rev-vdW-DF2 run on reaction Al(CH3CH(CH2)CH3)3* → Al(CH3CH(CH2)CH3)2* + CH3CH(CH2)CH3* on Al-terminated RuAl(100) precovered with 1.9 (EtCp) per nm², in-plane cell area 1.61 nm² (remark: counts from the reactant's rearranged layer; the top may be too high, as its layer is in a higher form than the reactant's; the search may have missed a lower arrangement of the layer) finished: aluminum-carbon distance in the activated complex (bond being broken) = 2.38 angstrom, abs(ν_imag) at the TS, rigid slab = 364 1/cm, net Bader charge of the adsorbate at the transition state = -0.08 e, zero-point vibrational energy correction to the forward reaction barrier = -0.02 eV
rev-vdW-DF2 run on Al(CH3)Br* → AlBr* + CH3* step on Al-terminated D0₂₃ ZrAl3(110) finished: aluminum-carbon distance in the activated complex (bond being broken) = 2.51 angstrom, abs(ν_imag) at the TS, rigid slab = 83 1/cm, net Bader charge of the adsorbate at the transition state = -0.83 e, zero-point vibrational energy correction to the forward reaction barrier = -0.01 eV